Calculated properties

amorphous SiO2 with 4.1 OH per nm², reaction [C2H2N3]* + HfCl4 → Cl* + [C2H2N3]HfCl3 at a full inhibitor layer of 1,2,4-triazole (bound by triazole + OH* → C2H2N3* + H2O; 3.4 per nm²), 1.45 nm² cell, gas at 10 Pa
functional: transition-state theory on rev-vdW-DF2//r2SCAN+rVV10
remark: not checked against measurements; an unconfirmed saddle; one patch of a glass that a learned potential made; the slab has a lower form; with estimated vibrations
log10 of the net rate per site in s⁻¹ at 150 °C, ignoring competing reactions: -8.4
log10 of the net rate per site in s⁻¹ at 250 °C, ignoring competing reactions: -5.2
log10 of the net rate per site in s⁻¹ at 350 °C, ignoring competing reactions: -4.5